Calculated properties

NiTa<sub>7</sub> (space group P4/mmm, no. 123) by PET-OMat-S (machine-learned potential) => bulk modulus K 192 GPa
FeH<sub>2</sub>Ti<sub>2</sub> (space group I4/mmm, no. 139) by PBEsol => bulk modulus K 181 GPa
Ge<sub>2</sub>LaPt<sub>2</sub>Zr (space group P-3m1, no. 164) by PBEsol => bulk modulus K 129 GPa
AsPSe<sub>4</sub>Y<sub>6</sub> (space group C2/m, no. 12) by PET-OMAD-S (machine-learned potential) => bulk modulus K 89 GPa
SnTiZr<sub>2</sub> (space group P4/mmm, no. 123) by SevenNet-l3i5 (machine-learned potential) => bulk modulus K 108 GPa
chalcopyrite BeSiAs2 (space group I-42d) by r²SCAN => bulk modulus K 84 GPa
Ti4AuSiC2 (space group P-6m2) by PET-MAD-S 1.6 (machine-learned potential) => bulk modulus K 151 GPa
Hf<sub>2</sub>InV (space group P4/mmm, no. 123) by PBEsol => bulk modulus K 121 GPa
BiK<sub>2</sub>O<sub>6</sub>Ta (space group Fm-3m, no. 225) by PBEsol => bulk modulus K 152 GPa
C<sub>2</sub>La<sub>6</sub>SiSn (space group Fm-3m, no. 225) by HSE06 => bulk modulus K 68 GPa
GaInS2 (space group R3m) by PBEsol (remark: doubtful: it relaxed to a cell whose proportions differ from the given one's by over 8%) => bulk modulus K 58 GPa
AgPt<sub>6</sub>Sb (space group Fm-3m, no. 225) by PET-OMat-S (machine-learned potential) => bulk modulus K 190 GPa